PBEsol run on chalcopyrite CuBSe₂ finished: lowest zone-centre optic mode frequency (negative when imaginary) = 74.76 cm-1
PBEsol run on hexagonal YHfB₄ (space group P6/mmm), 1 + 1 superlattice finished: second-order elastic constant C33 = 402.3 GPa, second-order elastic constant C44 = 216.6 GPa, Drude plasma energy ħω_p averaged over directions = 5.442 eV, ħω_p,ab = 5.690 eV, Drude plasma energy ħω_p along the c axis = 4.909 eV, mean ρ_0 × λ over crystal directions = 12.51 10⁻¹⁶ Ω m²
PBEsol+SOC run on Ti3AuRh2 (space group P4/mmm) finished: net magnetic moment μ = 0.13 μ_B/atom
HSE06 run on LiIBr2 (space group P63/mmc), +2% uniaxial strain along [1-100], other dimensions held finished: theoretical direct gap E_g,dir = 1.800 eV